At the DFT (r2SCAN) level, CsAg [I41md] shows a crystallographic density D$_{x}$ of 3.80 g/cm3, a formation energy ΔE$_{cp}$ relative to the most competing phases of 186 meV per atom and a cohesive energy of the solid of 1.59 eV/atom.

According to r²SCAN+rVV10, PbAu$_{2}$O$_{5}$ [P1] has a crystallographic density D$_{x}$ of 9.81 g/cm3, a formation energy ΔE$_{cp}$ relative to the most competing phases of 57 meV per atom, a cohesive energy of the solid of 3.62 eV/atom and a DOS(E$_{F}$) of 0.06 per eV per atom.

At the DFT (r2SCAN) level, LiIr$_{2}$B [P4/mmm] shows a crystallographic density D$_{x}$ of 13.82 g/cm3, a formation energy ΔE$_{cp}$ relative to the most competing phases of 516 meV per atom, a cohesive energy of the solid of 5.42 eV/atom and a DOS(E$_{F}$) of 0.67 per eV per atom.

At the DFT (r2SCAN) level, VCrGe$_{2}$ [Pnma] shows a crystallographic density D$_{x}$ of 6.61 g/cm3, a formation energy ΔE$_{cp}$ relative to the most competing phases of 48 meV per atom, a cohesive energy of the solid of 4.11 eV/atom and a DOS(E$_{F}$) of 0.38 per eV per atom.

In experiments on VN (Fm-3m), the density is 6 g/cm³. In experiments on VN (cubic, Fm-3m), the cohesive energy is 6.24 eV per atom (atomization enthalpy at 298 K, thermochemical cycle). According to DFT (r2SCAN), VN [P-62m] has a crystallographic density D$_{x}$ of 5.87 g/cm3, a formation energy ΔE$_{cp}$ relative to the most competing phases of 163 meV per atom, a cohesive energy of the solid of 5.92 eV/atom and a DOS(E$_{F}$) of 0.27 per eV per atom.

According to DFT (r2SCAN), Co$_{4}$BeSi$_{8}$ [Pm-3m] has a crystallographic density D$_{x}$ of 5.09 g/cm3, a formation energy ΔE$_{cp}$ relative to the most competing phases of 91 meV per atom, a cohesive energy of the solid of 4.90 eV/atom and a DOS(E$_{F}$) of 0.16 per eV per atom.

According to DFT (r2SCAN), Sc$_{3}$MgSi [Cmce] has a crystallographic density D$_{x}$ of 2.82 g/cm3, a formation energy ΔE$_{cp}$ relative to the most competing phases of 106 meV per atom, a cohesive energy of the solid of 4.03 eV/atom and a DOS(E$_{F}$) of 0.85 per eV per atom.

At the DFT (r2SCAN) level, pyrochlore Cd$_{2}$Ru$_{2}$O$_{7}$ shows a crystallographic density D$_{x}$ of 6.88 g/cm3 and a cohesive energy of the solid of 4.36 eV/atom.

According to DFT (r2SCAN), Ni$_{3}$PdPt$_{2}$ [P4/mmm] has a crystallographic density D$_{x}$ of 14.27 g/cm3, a formation energy ΔE$_{cp}$ relative to the most competing phases of 21 meV per atom, a cohesive energy of the solid of 4.98 eV/atom and a DOS(E$_{F}$) of 1.08 per eV per atom.

In the lab, HfO2 (phase not stated) shows a cohesive energy of 7.98 eV per atom (atomization enthalpy at 298 K, from measured heats, thermochemical cycle). In the lab, HfO2 (tetragonal, P42/nmc) shows a density of 10.1 g/cm³. At the DFT (r2SCAN) level, rutile HfO$_{2}$ shows a crystallographic density D$_{x}$ of 9.27 g/cm3 and a cohesive energy of the solid of 7.78 eV/atom.

At the DFT (r2SCAN) level, Be$_{3}$WMo$_{2}$N$_{6}$ [Cm] shows a crystallographic density D$_{x}$ of 7.39 g/cm3, a formation energy ΔE$_{cp}$ relative to the most competing phases of 183 meV per atom and a cohesive energy of the solid of 5.68 eV/atom.

At the r²SCAN+rVV10 level, LaBi$_{2}$ScO$_{6}$ [P2$_{1}$] shows a crystallographic density D$_{x}$ of 7.84 g/cm3, a formation energy ΔE$_{cp}$ relative to the most competing phases of 84 meV per atom and a cohesive energy of the solid of 5.60 eV/atom.

According to DFT (r2SCAN), Sr$_{3}$Mo$_{2}$Al$_{3}$ [Cmcm] has a crystallographic density D$_{x}$ of 3.63 g/cm3, a formation energy ΔE$_{cp}$ relative to the most competing phases of 71 meV per atom, a cohesive energy of the solid of 3.60 eV/atom and a DOS(E$_{F}$) of 0.50 per eV per atom.

At the r²SCAN+U level, In$_{2}$CrO$_{3}$ [P2$_{1}$/c] shows a crystallographic density D$_{x}$ of 5.93 g/cm3, a formation energy ΔE$_{cp}$ relative to the most competing phases of 85 meV per atom and a DOS(E$_{F}$) of 0.03 per eV per atom.

At the DFT (r2SCAN) level, TiTa2W2B4C3 [P-6m2] shows a crystallographic density D$_{x}$ of 12.13 g/cm3, a formation energy ΔE$_{cp}$ relative to the most competing phases of 35 meV per atom, a cohesive energy of the solid of 7.63 eV/atom and a DOS(E$_{F}$) of 0.10 per eV per atom.

According to DFT (r2SCAN), YCoC [P4$_{2}$/mmc] has a crystallographic density D$_{x}$ of 5.79 g/cm3, a formation energy ΔE$_{cp}$ relative to the most competing phases of -43 meV per atom, a cohesive energy of the solid of 5.86 eV/atom and a DOS(E$_{F}$) of 0.24 per eV per atom.

According to DFT (r2SCAN), MnAlSi [Cmcm] (NSP calculation) has a crystallographic density D$_{x}$ of 4.93 g/cm3, a cohesive energy of the solid of 3.68 eV/atom and a DOS(E$_{F}$) of 0.724 per eV per atom.

According to r²SCAN+U+rVV10, TiSbCO$_{5}$ [C2/m] has a crystallographic density D$_{x}$ of 3.43 g/cm3 and a formation energy ΔE$_{cp}$ relative to the most competing phases of 72 meV per atom.

In the lab, BN (F-43m) shows a density of 3.4863 g/cm³ (cubic, zinc blende, X-ray diffraction) and a cohesive energy of 6.8 eV per atom (zincblende). At the DFT (r2SCAN) level, c-BN shows a crystallographic density D$_{x}$ of 3.50 g/cm3, a formation energy ΔE$_{cp}$ relative to the most competing phases of 59 meV per atom and a cohesive energy of the solid of 6.81 eV/atom.

At the r²SCAN+D4 level, Ga$_{2}$Sb$_{2}$Se$_{3}$ [R3m] shows a crystallographic density D$_{x}$ of 5.43 g/cm3 and a formation energy ΔE$_{cp}$ relative to the most competing phases of 184 meV per atom.

According to DFT (r2SCAN), SrSc$_{2}$IrO$_{6}$ [P2$_{1}$/c] has a crystallographic density D$_{x}$ of 6.26 g/cm3, a formation energy ΔE$_{cp}$ relative to the most competing phases of 91 meV per atom and a cohesive energy of the solid of 6.19 eV/atom.

At the rev-vdW-DF2 level, YSbS$_{3}$ [Pnma] shows a crystallographic density D$_{x}$ of 4.49 g/cm3 and a formation energy ΔE$_{cp}$ relative to the most competing phases of 21 meV per atom.

At the r²SCAN+rVV10 level, Fe$_{3}$Co$_{2}$Rh [P4/mmm] shows a crystallographic density D$_{x}$ of 8.97 g/cm3, a formation energy ΔE$_{cp}$ relative to the most competing phases of 11 meV per atom, a cohesive energy of the solid of 5.30 eV/atom and a DOS(E$_{F}$) of 0.49 per eV per atom.

According to DFT (r2SCAN), Mn$_{2}$GaSi [P4/mmm] has a crystallographic density D$_{x}$ of 6.61 g/cm3, a formation energy ΔE$_{cp}$ relative to the most competing phases of 97 meV per atom, a cohesive energy of the solid of 3.70 eV/atom and a DOS(E$_{F}$) of 0.53 per eV per atom.

According to DFT (r2SCAN), LaAu2InO4 [Pbcn] has a crystallographic density D$_{x}$ of 8.72 g/cm3, a formation energy ΔE$_{cp}$ relative to the most competing phases of 116 meV per atom and a cohesive energy of the solid of 4.79 eV/atom.

At the DFT (r2SCAN) level, PdPtZn$_{2}$ [I4/mmm] shows a crystallographic density D$_{x}$ of 12.79 g/cm3, a formation energy ΔE$_{cp}$ relative to the most competing phases of -9 meV per atom, a cohesive energy of the solid of 3.81 eV/atom and a DOS(E$_{F}$) of 0.19 per eV per atom.

At the DFT (r2SCAN) level, Zn$_{3}$MnVN$_{4}$ [C2] shows a crystallographic density D$_{x}$ of 5.55 g/cm3, a formation energy ΔE$_{cp}$ relative to the most competing phases of 62 meV per atom, a cohesive energy of the solid of 3.96 eV/atom and a DOS(E$_{F}$) of 0.11 per eV per atom.

At the DFT (r2SCAN) level, MnFeSi$_{5}$ [P2$_{1}$/m] shows a crystallographic density D$_{x}$ of 4.55 g/cm3, a formation energy ΔE$_{cp}$ relative to the most competing phases of 72 meV per atom, a cohesive energy of the solid of 4.61 eV/atom and a DOS(E$_{F}$) of 0.30 per eV per atom.

At the DFT (r2SCAN) level, BaSnNbN$_{3}$ [P2$_{1}$/c] shows a crystallographic density D$_{x}$ of 5.53 g/cm3, a formation energy ΔE$_{cp}$ relative to the most competing phases of 19 meV per atom and a cohesive energy of the solid of 5.22 eV/atom.

According to DFT (r2SCAN), Mg$_{3}$InN$_{3}$ [R-3m] has a crystallographic density D$_{x}$ of 4.21 g/cm3 and a cohesive energy of the solid of 3.78 eV/atom.

At the r²SCAN+rVV10 level, ZrAs$_{2}$O$_{5}$ [P1] shows a crystallographic density D$_{x}$ of 5.16 g/cm3 and a cohesive energy of the solid of 5.43 eV/atom.

According to r²SCAN+rVV10, Nb$_{2}$SeO$_{6}$ [C2] has a crystallographic density D$_{x}$ of 4.92 g/cm3, a formation energy ΔE$_{cp}$ relative to the most competing phases of 30 meV per atom and a cohesive energy of the solid of 6.08 eV/atom.